Compound; Space group; Functional; Result; experimental value
Zn2NiSbO6; P21/m; r2SCAN+U; "electrons per atom (filled shells, Sb 5p) 1.1; band centre from the valence band top (filled shells, Sb 5p) -5.32 eV; electrons per atom (filled shells, O 2p) 5.1; band centre from the valence band top (filled shells, O 2p) -3.00 eV"; -
Ra2AgScO4; P4/mmm, No. 123; r2SCAN meta-GGA; "electron density of states mass 4.6 m_e; effective density of conduction states at 300 K 2.5e+20 per cm³; distance to the next conduction band 1.08 eV; hole mass 1.3 m_e; hole density of states mass 2.0 m_e; effective density of valence states at 300 K 7.3e+19 per cm³"; -
ScZrCS; P-3m1, No. 164; r2SCAN meta-GGA; "field gradient Vzz (Sc) 0.58 ×10²¹ V/m²; field gradient's asymmetry (Sc) 0.00; quadrupole coupling size (Sc) 3.10 MHz; highest NQR line (Sc) 0.665 MHz; field gradient Vzz (Zr) 0.19 ×10²¹ V/m²; field gradient's asymmetry (Zr) 0.00"; -
Ca2Pt2Al; Immm, No. 71; r2SCAN meta-GGA; bulk modulus 86 GPa; -
SrP2O6; P-1, No. 2; HSE06 hybrid DFT; "calculated least direct gap 7.31 eV; calculated band gap with spin-orbit coupling 7.21 eV"; SrP2O6 (amorphous): optical gap = 6.8 eV (metaphosphate glass, thin sample, edge at 180 nm, VUV transmission edge)
ScZr3; Pmm2, No. 25; r2SCAN meta-GGA; "plasma frequency 2.93 eV; rms Fermi velocity 3.46 ×10⁵ m/s; resistivity times mean free path 21.7 ×10⁻¹⁶ Ω m²; lowest plasma frequency 2.09 eV; highest plasma frequency 3.41 eV; resistivity times mean free path along best axis 16.1 ×10⁻¹⁶ Ω m²"; -
C14H32B2MnO18; P-1, No. 2; r2SCAN+rVV10; "field gradient Vzz (Mn) 2.40 ×10²¹ V/m²; field gradient's asymmetry (Mn) 0.90; quadrupole coupling size (Mn) 19.2 MHz; highest NQR line (Mn) 5.16 MHz; field gradient Vzz (B) 3.07 ×10²¹ V/m²; field gradient's asymmetry (B) 0.48"; -
Mg2Cu2Zn; Immm; r2SCAN meta-GGA; "mean Bader charge (Mg) 1.54 e; mean Bader charge (Cu) -1.27 e; mean Bader charge (Zn) -0.55 e"; -
C12H10MgO5S; C2/c, No. 15; r2SCAN with spin–orbit coupling; "valence spin splitting 0.00 meV; valence spin splitting coefficient α 0.00 eV Å; conduction spin splitting 0.00 meV; conduction spin splitting coefficient α 0.00 eV Å"; -
AgInF4; C2/c, No. 15; r2SCAN shifted to the HSE06 gap; "onset of direct absorption at 1 per μm 3.63 eV; calculated onset above band gap 0.66 eV; onset of direct absorption at 10 per μm 6.57 eV; direct absorption at 589 nm 0.00 per μm; efficiency of an ideal solar cell 0.5 μm thick by direct absorption 1.3 %"; -
RbGdSe4; P4/nbm; r2SCAN+rVV10; formation energy -1.4 eV/atom; -
La4SiBiSe2; P2/m; r2SCAN+rVV10; "interband ε2 (0.5 eV) 0.96; interband ε2 (0.75 eV) 0.82; interband ε2 (1 eV) 3.5; interband ε2 (1.25 eV) 7.2; interband ε2 (1.5 eV) 9.0; interband ε2 (2 eV) 6.6"; -
UNpO5; C2/c, No. 15; r2SCAN meta-GGA; formation energy -3.4 eV/atom; -
Ca2Ru2BP2; C2/m, No. 12; r2SCAN meta-GGA; resistivity times mean free path along worst axis 114 ×10⁻¹⁶ Ω m²; -
ZnCN3H6I3; P1, No. 1; r2SCAN+rVV10; "electrons per atom (filled shells, H 1s) 0.5; band centre from the valence band top (filled shells, H 1s) -8.53 eV; electrons per atom (filled shells, I 5p) 5.6; band centre from the valence band top (filled shells, I 5p) -1.47 eV"; -
Li5MoBr8; Cmmm; r2SCAN+U; "hole mass (along a) 12 m_e; hole mass (along c) 23 m_e"; -
LiMgScF6; P42nm; HSE06 hybrid DFT; "calculated least direct gap 9.17 eV; calculated band gap with spin-orbit coupling 9.17 eV"; -
ZnInSbF6; P3, No. 143; r2SCAN+rVV10; "bulk over shear modulus 2.42; longitudinal sound speed 2.56 km/s; transverse sound speed 1.32 km/s; mean sound speed 1.48 km/s; Debye temperature 174 K; minimum lattice thermal conductivity 0.45 W/(m K)"; -
BaCu2F8; C2; r2SCAN meta-GGA; mean electron effective mass 8.80 m_e; -
RbSnF3; Pmmn, No. 59; r2SCAN+rVV10; "hole mass (along a) 1.5 m_e; hole mass (along b) 2.4 m_e; hole mass (along c) 32 m_e"; -
CuCr2WO8; Cmmm, No. 65; r2SCAN+U; "states at the Fermi level per eV per atom of its element (Cu 3d) 0.11; states at the Fermi level per eV per atom of its element (Cr 3d) 0.38; states at the Fermi level per eV per atom of its element (W 5d) 0.031; states at the Fermi level per eV per atom of its element (O 2p) 0.12"; -
Ba2CaIn3Sn4; P-4m2; r2SCAN meta-GGA; volume 33 Å³/atom; -
Pd12AgAl3; P4/mmm; r2SCAN meta-GGA; "states at the Fermi level per eV per atom of its element (Pd 4d) 0.83; states at the Fermi level per eV per atom of its element (Ag 4d) 0.15; states at the Fermi level per eV per atom of its element (Al 3p) 0.14"; -
Li2ZnGeF6; R3, No. 146; r2SCAN meta-GGA; mean electron effective mass 0.88 m_e; -